Computed values

When monoclinic FeHfO8P2 (C2/m) is calculated with r2SCAN+U, the max. atomic moment is 3.39 Bohr magnetons, the saturation magnetization is 0.32 T and the energetic preference for ferromagnetism over the lowest-lying alternative ordering is 0.0 meV per magnetic atom.
We ran r²SCAN on monoclinic CuFe2NaS4 (Pc) and found that its max. atomic moment is 3.43 Bohr magnetons, its saturation magnetization is 0.00 T and its energetic preference for ferromagnetism over the lowest-lying alternative ordering is -482 meV per magnetic atom.
We ran r²SCAN on CeMnO3 (Pnma) and found that its max. atomic moment is 3.48 Bohr magnetons, its saturation magnetization is 0.96 T, its abs(P(EF)) is 100 % and its energetic preference for ferromagnetism over the lowest-lying alternative ordering is 4.1 meV per magnetic atom.
We ran r2SCAN+U on monoclinic Fe2V4O13 (iron tetrapolyvanadate) (P2/m) and found that its max. atomic moment is 3.68 Bohr magnetons, its saturation magnetization is 0.00 T and its energetic preference for ferromagnetism over the lowest-lying alternative ordering is -176.1 meV per magnetic atom.
When orthorhombic MnN2Ta (Cmcm) is calculated with r²SCAN, the max. atomic moment is 3.35 Bohr magnetons, the saturation magnetization is 0.00 T, the abs(P(EF)) is 0.0 % and the energetic preference for ferromagnetism over the lowest-lying alternative ordering is -5.9 meV per magnetic atom.
When orthorhombic CeGdO6Sc2 (Pmc2_1) is calculated with r2SCAN+U (remark: the magnetic order is undecided), the max. atomic moment is 6.86 Bohr magnetons, the saturation magnetization is 0.00 T and the energetic preference for ferromagnetism over the lowest-lying alternative ordering is 0.0 meV per magnetic atom.
When YFeO2 (R-3m) is calculated with r2SCAN+U, the max. atomic moment is 2.79 Bohr magnetons, the saturation magnetization is 0.00 T and the energetic preference for ferromagnetism over the lowest-lying alternative ordering is -17 meV per magnetic atom.
We ran r2SCAN+U on monoclinic Mo2NiO7 (C2) and found that its max. atomic moment is 1.71 Bohr magnetons, its saturation magnetization is 0.00 T and its energetic preference for ferromagnetism over the lowest-lying alternative ordering is -3 meV per magnetic atom.
We ran r²SCAN on RhTl (P63/mmc) and found that its max. atomic moment is 0.52 Bohr magnetons, its saturation magnetization is 0.14 T, its abs(P(EF)) is 24 % and its energetic preference for ferromagnetism over the lowest-lying alternative ordering is 3 meV per magnetic atom.
We ran r²SCAN on cubic Fe4N3 (P-43m) and found that its max. atomic moment is 2.66 Bohr magnetons, its saturation magnetization is 0.00 T, its abs(P(EF)) is 0.0 % and its energetic preference for ferromagnetism over the lowest-lying alternative ordering is -170 meV per magnetic atom.
We ran r2SCAN+U+rVV10 on monoclinic WOBr3 (tungsten(V) oxytribromide) (C2/m) and found that its max. atomic moment is 0.42 Bohr magnetons, its saturation magnetization is 0.00 T and its energetic preference for ferromagnetism over the lowest-lying alternative ordering is -1 meV per magnetic atom.
We ran r2SCAN+U on orthorhombic MnO4Ti (Pmn2_1) and found that its max. atomic moment is 2.58 Bohr magnetons, its saturation magnetization is 0.00 T and its energetic preference for ferromagnetism over the lowest-lying alternative ordering is -16 meV per magnetic atom.
We ran r²SCAN on hexagonal AuInTi (P6_3/mmc) and found that its max. atomic moment is 1.22 Bohr magnetons, its saturation magnetization is 0.00 T, its abs(P(EF)) is 0.0 % and its energetic preference for ferromagnetism over the lowest-lying alternative ordering is -19 meV per magnetic atom.
When MnAl2SiO6 (C2) is calculated with r2SCAN+U, the max. atomic moment is 4.16 Bohr magnetons, the saturation magnetization is 0.00 T and the energetic preference for ferromagnetism over the lowest-lying alternative ordering is -38 meV per magnetic atom.
We ran r²SCAN on MgMn2MoO6 (R3) and found that its max. atomic moment is 3.99 Bohr magnetons and its energetic preference for ferromagnetism over the lowest-lying alternative ordering is -46.6 meV per magnetic atom.
When rhombohedral Co3O6Pt (R3) is calculated with r2SCAN+U, the max. atomic moment is 2.43 Bohr magnetons, the saturation magnetization is 0.59 T, the abs(P(EF)) is 100 % and the energetic preference for ferromagnetism over the lowest-lying alternative ordering is 35 meV per magnetic atom.
We ran r2SCAN+U on monoclinic Br6Cs7I5V2 (C2/m) and found that its max. atomic moment is 2.52 Bohr magnetons, its saturation magnetization is 0.00 T and its energetic preference for ferromagnetism over the lowest-lying alternative ordering is -121 meV per magnetic atom.
When hexagonal La2NiO6V (P6_3/mmc) is calculated with r2SCAN+rVV10, the max. atomic moment is 1.55 Bohr magnetons, the saturation magnetization is 0.28 T and the energetic preference for ferromagnetism over the lowest-lying alternative ordering is 1.5 meV per magnetic atom.
When trigonal Al2GdSi2 (P-3m1) is calculated with r²SCAN (remark: the magnetic order is undecided), the max. atomic moment is 7.10 Bohr magnetons, the saturation magnetization is 0.83 T, the abs(P(EF)) is 18 % and the energetic preference for ferromagnetism over the lowest-lying alternative ordering is 1 meV per magnetic atom.
When tetragonal NiO3Pd2 (P4/mmm) is calculated with r2SCAN+U, the max. atomic moment is 1.67 Bohr magnetons, the saturation magnetization is 0.00 T, the abs(P(EF)) is 0.0 % and the energetic preference for ferromagnetism over the lowest-lying alternative ordering is -61 meV per magnetic atom.
When orthorhombic Co5Ga3 (Pbam) is calculated with r²SCAN (remark: the magnetic order is undecided), the max. atomic moment is 1.90 Bohr magnetons, the saturation magnetization is 0.86 T, the abs(P(EF)) is 55 % and the energetic preference for ferromagnetism over the lowest-lying alternative ordering is 0.0 meV per magnetic atom.
When hexagonal GdIr4Ni (P-6m2) is calculated with r²SCAN, the max. atomic moment is 7.03 Bohr magnetons, the saturation magnetization is 0.81 T, the abs(P(EF)) is 3 % and the energetic preference for ferromagnetism over the lowest-lying alternative ordering is 2 meV per magnetic atom.
We ran r²SCAN on tetragonal Al9Mn8Si7 (P4mm) (remark: the magnetic order is undecided) and found that its max. atomic moment is 0.26 Bohr magnetons, its saturation magnetization is 0.04 T, its abs(P(EF)) is 87 % and its energetic preference for ferromagnetism over the lowest-lying alternative ordering is 0.0 meV per magnetic atom.
We ran PBEsol on trigonal Co3N2Ni3 (P321) (remark: the magnetic order is undecided) and found that its max. atomic moment is 0.62 Bohr magnetons, its saturation magnetization is 0.00 T, its abs(P(EF)) is 0.0 % and its energetic preference for ferromagnetism over the lowest-lying alternative ordering is -1 meV per magnetic atom.
We ran r²SCAN on hexagonal NP3V5 (P6_3/mcm) and found that its max. atomic moment is 0.50 Bohr magnetons, its saturation magnetization is 0.00 T, its abs(P(EF)) is 0.0 % and its energetic preference for ferromagnetism over the lowest-lying alternative ordering is -5 meV per magnetic atom.
We ran r2SCAN+rVV10 on orthorhombic NaFeCl4 (sodium tetrachloroferrate(III)) (P2_12_12_1) and found that its max. atomic moment is 3.79 Bohr magnetons, its saturation magnetization is 0.00 T and its energetic preference for ferromagnetism over the lowest-lying alternative ordering is -5 meV per magnetic atom.
We ran PBE on monoclinic AlCrF5 (C2/c) and found that its max. atomic moment is 3.03 Bohr magnetons, its saturation magnetization is 0.52 T and its energetic preference for ferromagnetism over the lowest-lying alternative ordering is 1 meV per magnetic atom.
When PbMn2O4 (Ama2) is calculated with r²SCAN, the max. atomic moment is 3.14 Bohr magnetons, the saturation magnetization is 0.00 T and the energetic preference for ferromagnetism over the lowest-lying alternative ordering is -48 meV per magnetic atom.
We ran r²SCAN on LiFe2F6 (R3) and found that its max. atomic moment is 3.74 Bohr magnetons, its saturation magnetization is 0.00 T and its abs(P(EF)) is 0.0 %.
We ran r2SCAN+U on cubic Ba2CrO6Pu (Fm-3m) and found that its max. atomic moment is 2.64 Bohr magnetons, its saturation magnetization is 0.00 T and its energetic preference for ferromagnetism over the lowest-lying alternative ordering is -62 meV per magnetic atom.
We ran r²SCAN on rhombohedral F6FeIr (R-3) and found that its max. atomic moment is 3.93 Bohr magnetons, its saturation magnetization is 0.00 T and its energetic preference for ferromagnetism over the lowest-lying alternative ordering is -2 meV per magnetic atom.
When tetragonal Cs5GdS4 (P-4m2) is calculated with PBE, the max. atomic moment is 6.91 Bohr magnetons, the saturation magnetization is 0.18 T and the energetic preference for ferromagnetism over the lowest-lying alternative ordering is 0.0 meV per magnetic atom.